Simulation summary

trigonal RbNiCoCl6 (P312) | r²SCAN+U+rVV10 | valence-band hole effective mass within the ab plane 4.8 m₀ | hole effective mass along the c axis 31 m₀
monoclinic C8H8Ag2N6O7S (Cc) | r²SCAN + spin-orbit coupling | magnitude of the valence-band spin splitting 8 meV | conduction-band spin splitting Δc 4 meV
hexagonal LaRh6GeAs3 (P-6m2) | r²SCAN (remark: metallic, and in good metals electrons carry most of the heat) | bulk-to-shear modulus ratio 2.83 | vl 5.26 km s⁻¹ | S-wave velocity VS 2.58 km s⁻¹ | average sound velocity 2.89 km s⁻¹ | Debye temperature TD 343 K | lower limit of lattice thermal conductivity 0.92 W/(m·K)
Ag6InF12 (R-3) | r²SCAN | elastic constant C15 -1.6 GPa
AgBiMo4O14 (I4) | r²SCAN shifted to the HSE06 gap + spin-orbit coupling | refractive index n (λ → ∞) 2.05 | high-frequency relative permittivity 4.22 | real refractive index (589 nm) 2.12 | birefringence Δn at long wavelengths 0.027 | Δn at 589 nm 0.028 | Abbe number 22
Cs3Ac3PuO8 (R-3m) | r²SCAN | nearest-neighbour Pu–O distance 2.28 Å | nearest-neighbour Ac–O distance 2.50 Å | nearest-neighbour Cs–O distance 3.17 Å
monoclinic Mg2Ag3Zn2 (C2/m) | r²SCAN (remark: metallic, and in good metals electrons carry most of the heat) | bulk-to-shear modulus ratio 3.10 | vl 4.01 km s⁻¹ | S-wave velocity VS 1.90 km s⁻¹ | average sound velocity 2.14 km s⁻¹ | Debye temperature TD 249 K | lower limit of lattice thermal conductivity 0.67 W/(m·K)
trigonal Na2BaNiH8 (P-3m1) | r²SCAN | electron DOS effective mass 1.2 m₀ | effective density of states for electrons at T = 300 K 3.4e+19 per cm³ | energy offset of the second conduction band from the first 1.51 eV | mh 0.73 m₀ | m*_DOS,h 1.1 m₀ | effective DOS Nv (T = 300 K) 2.8e+19 per cm³